First-principles data

DFT-HSE06 gives MoTaMn2O6 [R3] a formation enthalpy of -2.24 eV per atom.

DFT-PBE gives PtErSi [P-62m] a formation enthalpy of -1.11 eV per atom.

r²SCAN+U predicts that La2MgMnO6 [R-3] has a formation enthalpy of -3.20 eV per atom.

DFT-HSE06 gives Cu2SeS3 [P21/m] a calculated bandgap of 0.00 eV.

r²SCAN+U+rVV10 gives MnF3 [P2/c] a formation enthalpy of -2.68 eV per atom. As measured, MnF3 (C2/c) has a formation enthalpy of -1071 kJ/mol (298.15 K).

DFT-r2SCAN predicts that RuMnCa2Ge2 [P4/nmm] has an average volume per atom of 21.1 A^3/atom.

r²SCAN+rVV10 predicts that SnRa5SbI3 [Cm] has an average volume per atom of 49.2 A^3/atom.

r²SCAN+rVV10 predicts that SnTlF3 [Cm] has a mass density of 6.77 g/cm3, a signed distance to the hull of all other phases (positive above) of 9 meV per atom and a cohesive energy Ec of 3.94 eV per atom.